{"compound": "amorphous InGaZnO4 with an amorphous Al2O3 overlayer", "system": "In atom (bonded to 5 O at 2.11 to 2.47 Å and 1 N at 2.17 Å; bonded to the added N; 0.6 Å into the amorphous Al2O3 from the interface) at an O vacancy with added N (charge +4; spin moment 1 μB; 1.5 Å into the amorphous Al2O3 from the interface) in a stack", "method": "r²SCAN ΔSCF on HSE06 geometries", "remark": "atoms' shifts narrowly missed their lab check; one small model of the interface; the mean of any spin-split line; includes a wider rearrangement of the stack; an unsure alignment; atoms move off their sites", "core-level In 3d binding-energy shift (relative to the same atom without the defect) [eV]": 0.63}
{"compound": "amorphous In-Ga oxide (In:Ga = 3:1)", "system": "In atom (with a share of the trapped electrons; neighbours O at 2.18, 2.24, 2.29 and 2.33 Å; nearest metal In at 3.00 Å; 2.67 Å from the defect) at an O vacancy holding one H (charge -1; as H on metal; the missing O was bonded to 3 In and 1 Ga; nearest metals In at 2.1 Å, In at 2.2 Å, Ga at 2.5 Å, In at 2.7 Å and In at 3.6 Å)", "method": "LAK ΔSCF on r²SCAN geometries", "remark": "not checked against measurements; a learned potential made the glass; it may ionize in a larger cell; metals trap two of the electrons, and in HSE06 such forms are almost never as stable as charge +1; without the cell's charged background, about 0.2 eV higher per unit of positive charge", "core-level In 3d binding-energy shift (relative to its element's mean in the defect-free film) [eV]": -0.66}